formula; space group; theory; remark; total magnetic moment per atom [μ_B/atom]
Nb3V; Cmcm; r2SCAN meta-GGA; -; 0.0
MnAl5; P-62m; r2SCAN meta-GGA; -; 0.0
FeNi5Al2; Pbam; r2SCAN meta-GGA; -; 0.5
NbF4; I4/mmm; r2SCAN meta-GGA; -; 0.0
Nd3CuGe2; Pnma; r2SCAN meta-GGA; 4f moments left out; 0.3
orthorhombic SiS2; -; r2SCAN meta-GGA; -; 0.0
ScNbGe; P4/nmm; GGA-PBEsol; -; 0.0
Sm3BiO6; R-3; r2SCAN meta-GGA; 4f moments left out; 0.0